Simulation summary

Q: What does HSE06 on r2SCAN geometries give for an O atom (bonded to 3 In and 1 Zn; 3.86 Å from the defect) at interstitial H (charge -1; as a hydroxyl; nearest metals In at 2.6 Å, Ga at 2.6 Å, Ga at 3.1 Å, In at 3.3 Å and Ga at 3.4 Å) in amorphous InGaZnO4 of low density (5.53 g/cm³) (remark: such values missed their lab check; a learned potential made the glass; metals trap two of the electrons, and in HSE06 such forms are almost never as stable as charge +1)?
A: The ¹⁷O NMR quadrupolar coupling parameter C_Q is 3.85 MHz.